DFT results

We ran r2SCAN on tetragonal AlCrCu [I4mm] (remark: not the ground state; doubtful) and found that its ρ is 6.392 g/cm^3, its nearest-neighbor distance averaged over all atoms is 2.553 Å, its lattice constant a is 2.553 Å, its length of lattice vector c is 11.36 Å and its avg. NN distance at the Cu site (13 neighbors) is 2.672 Å.
When rhombohedral BaNi2Sb2Zr [R3m] is calculated with r2SCAN, the ρ is 6.886 g/cm^3, the nearest-neighbor distance averaged over all atoms is 2.642 Å, the lattice constant a is 4.386 Å, the length of lattice vector c is 25.59 Å and the avg. NN distance at the Ba site (10 neighbors) is 3.422 Å.
When tetragonal GeRh8 [I4/mmm] is calculated with r2SCAN, the ρ is 11.99 g/cm^3, the nearest-neighbor distance averaged over all atoms is 2.685 Å, the lattice constant a is 8.061 Å, the length of lattice vector c is 3.817 Å and the avg. NN distance at the Rh site (12 neighbors) is 2.691 Å.
We ran rev-vdW-DF2 on PdS2Br6 [P-1] and found that its ρ is 4.225 g/cm^3, its nearest-neighbor distance averaged over all atoms is 2.304 Å, its lattice constant a is 4.378 Å, its lattice constant b is 7.106 Å, its length of lattice vector c is 8.670 Å and its d_avg (Br site to first-shell neighbours) is 2.327 Å.
When SrZnYTaO6 [F-43m] is calculated with HSE06, the ρ is 6.901 g/cm^3, the nearest-neighbor distance averaged over all atoms is 2.128 Å, the lattice constant a is 7.934 Å and the avg. NN distance at the Zn site (6 neighbors) is 2.017 Å.
When rhombohedral AlB2ErO6 [R-3] is calculated with PBEsol, the ρ is 5.362 g/cm^3, the nearest-neighbor distance averaged over all atoms is 1.525 Å, the lattice constant a is 4.690 Å, the length of lattice vector c is 15.21 Å and the avg. NN distance at the Er site (6 neighbors) is 2.280 Å.
We ran r2SCAN on orthorhombic BaCaHf2O6 [Pmm2] and found that its ρ is 7.450 g/cm^3, its nearest-neighbor distance averaged over all atoms is 2.166 Å, its lattice constant a is 4.117 Å, its lattice constant b is 8.217 Å, its length of lattice vector c is 4.153 Å and its avg. NN distance at the Ca site (4 neighbors) is 2.476 Å.
When orthorhombic SSeTi [I212121] is calculated with r2SCAN, the ρ is 3.170 g/cm^3, the nearest-neighbor distance averaged over all atoms is 2.314 Å, the lattice constant a is 5.646 Å, the lattice constant b is 5.731 Å, the length of lattice vector c is 10.29 Å and the avg. NN distance at the Ti site (4 neighbors) is 2.335 Å.